Co2Pt2Rh3 (R3m)
functional: DFT-PBEsol
mass density: 14.61 g/cm³
average nearest-neighbor distance ⟨d<sub>NN</sub>⟩: 2.589 Å
lattice parameter along the a axis: 2.668 Å
c-axis lattice parameter: 45.20 Å
mean distance d<sub>avg</sub> of the 12 nearest atoms from the Rh site: 2.662 Å

Cu2 La1 Lu1 O4 (P-3m1, #164)
functional: DFT-HSE06
bulk elastic modulus: 116 GPa